[PBE+D3] Al3PAsSb (P3m1, No. 156): m_h* (harmonic average over directions) = 0.249 m_e
[MS2] Y2Sc2GaN5 (R3m, No. 160): m_h* (harmonic average over directions) = 0.600 m_e
[r2SCAN+D4] spinel CdGa2O4 (Fd-3m, No. 227) (remark: doubtful): m_h* (harmonic average over directions) = 1.394 m_e
[r²SCAN] Sn3N4 (I-43d, No. 220) (remark: doubtful): m_h* (harmonic average over directions) = 1.068 m_e
[r²SCAN] Sr2BiTaO6 (Pmm2, No. 25), at 8 GPa (remark: doubtful): m_h* (harmonic average over directions) = 1.298 m_e
[GGA-PBE] ZnSiN2 (P3m1, No. 156): m_h* (harmonic average over directions) = 0.584 m_e, Hill shear modulus = 91.12 GPa, polycrystalline Young's modulus (Hill) = 231.1 GPa, elastic tensor component C11 = 298.8 GPa, elastic tensor component C12 = 112.8 GPa
[r²SCAN] Cs2Te3 (Cmc2_1, No. 36): m_h* (harmonic average over directions) = 1.253 m_e
[r²SCAN] rutile-type ZnF2, -3% uniaxial strain along [001] (remark: doubtful): m_h* (harmonic average over directions) = 1.712 m_e
[GGA-PBE] BaMgF2Br2 (Cm, No. 8), on the lattice of BaMgF2Cl2 (remark: doubtful): m_h* (harmonic average over directions) = 1.048 m_e
[GGA-PBEsol] AuSi2N3 (Cmc2_1, No. 36), +2.4% biaxial strain in the (100) plane, other dimensions held (remark: doubtful): m_h* (harmonic average over directions) = 1.006 m_e
[WC] MgV2O6 (C2/m, No. 12): m_h* (harmonic average over directions) = 3.131 m_e
[GGA-PBE] ScIn3O6 (Cm, No. 8): m_h* (harmonic average over directions) = 2.195 m_e
[PBE+D3(BJ)] CdZnSSe (Pmm2), at 1 GPa: m_h* (harmonic average over directions) = 0.254 m_e
[vdW-DF-cx] InAl5N6 (Cm), +1.2% biaxial strain in the (100) plane (remark: doubtful): m_h* (harmonic average over directions) = 0.965 m_e
[GGA-PBE] MgZnSSe (P3m1): m_h* (harmonic average over directions) = 0.429 m_e
[AM05] Li2SnWO6 (P4/m, No. 83) (remark: doubtful): m_h* (harmonic average over directions) = 1.701 m_e